First-principles data

GeSi₁₁ (space group P3m1) was studied in r2SCAN, where its enthalpy of formation equals 0.0 eV per atom.

In2AlP2As (space group P3m1) was studied in MACE-MPA-0+D3(BJ) (machine-learned potential), where its enthalpy of formation equals -0.3 eV per atom.

Within PBEsol, Co₄Nb₂TaTi (space group Amm2) is found to have an enthalpy of formation of -0.2 eV per atom.

Co₂Fe₃ (space group C2/m) was studied in PET-OMat-S (machine-learned potential), where its enthalpy of formation equals 0.0 eV per atom.

A sheet of W3S5Se was studied in PW91 (remark: doubtful: it includes the strain energy of another functional's geometry), where its enthalpy of formation equals -0.8 eV per atom.

Within PET-MAD-S 1.6 (machine-learned potential), CdHg4S5 (space group R3m) is found to have an enthalpy of formation of -0.3 eV per atom.

Within LDA, SnNbS₄ (space group P-6m2) is found to have an enthalpy of formation of -0.7 eV per atom.

Within r2SCAN, anatase (titanium dioxide) (remark: doubtful: it includes the strain energy of another functional's geometry) is found to have an enthalpy of formation of -3.3 eV per atom. When it is measured, the formation enthalpy is -941.4 kJ/mol (anatase, 298 K).

Within PET-MAD-S 1.6 (machine-learned potential), GaAlN2 (space group R-3m) is found to have an enthalpy of formation of -0.8 eV per atom.

Within vdW-DF, CoRu (space group Pm) (remark: doubtful: it includes the strain energy of another functional's geometry) is found to have an enthalpy of formation of 0.2 eV per atom.

Within PBE, Al₄ZnPt (space group I422) (remark: doubtful: it includes the strain energy of another functional's geometry) is found to have an enthalpy of formation of -0.3 eV per atom.

NiIrRu₂Si₈ (space group P2/m) was studied in LDA (remark: doubtful: it includes the strain energy of another functional's geometry), where its enthalpy of formation equals -0.4 eV per atom.

Within PBE, Cu₄V₂ZrSi₆ (space group I4/mmm) is found to have an enthalpy of formation of -0.3 eV per atom.

ZrTi₂Pb₃O₉ (space group P4/mmm) was studied in PBEsol, where its enthalpy of formation equals -2.4 eV per atom.

Within PBEsol, Sn₂Cu₃In₃ (space group Pmm2) is found to have an enthalpy of formation of 0.2 eV per atom.

ReSeTe (space group Pm) was studied in PET-MAD-S 1.6 (machine-learned potential) (remark: doubtful: it includes the strain energy of another functional's geometry), where its enthalpy of formation equals -0.1 eV per atom.

Ru2FeV (space group Fm-3m) was studied in PBEsol, where its enthalpy of formation equals -0.1 eV per atom.

Within PBEsol, Sc2MgCdAl2O8 (space group Pm) is found to have an enthalpy of formation of -2.9 eV per atom.

Within PBEsol, AuInLi₆S₄ (space group R-3) is found to have an enthalpy of formation of -0.9 eV per atom.

Within PET-MAD-S 1.6 (machine-learned potential), In2AlGaAs3Sb (space group Amm2) (Amm2 order with 50% unlike pairs) is found to have an enthalpy of formation of -0.4 eV per atom.

Within revPBE, MoCrN₂ (space group P-3m1) is found to have an enthalpy of formation of -0.5 eV per atom.

V₂Zr₄HfN₇ (space group Cm) was studied in PBEsol, where its enthalpy of formation equals -1.7 eV per atom.

In3B5N8 (space group P3m1) was studied in r2SCAN+SOC (remark: doubtful: it includes the strain energy of another functional's geometry), where its enthalpy of formation equals 0.2 eV per atom.

Within r2SCAN, AlMoWTa (space group F-43m) (remark: doubtful: it includes the strain energy of another functional's geometry) is found to have an enthalpy of formation of 0.0 eV per atom.